{"compound": "Eu2As6O11", "space_group": "P1", "method": "r2SCAN", "calculated band gap [eV]": 0.09}
{"compound": "Co5WTi4", "space_group": "P4/mmm", "method": "r2SCAN", "calculated band gap [eV]": 0.00}